crystal  symmetry  functional  electrons per atom (filled shells, La 5d)  band centre from the Fermi level (filled shells, La 5d) [eV]  electrons per atom (filled shells, La 4f)  band centre from the Fermi level (filled shells, La 4f) [eV]  electrons per atom (filled shells, Ag 4d)  band centre from the Fermi level (filled shells, Ag 4d) [eV]
LaMg8Ag4  I4/mmm  DFT (r2SCAN)  3.1  -1.24  0.1  -1.11  9.9  -5.18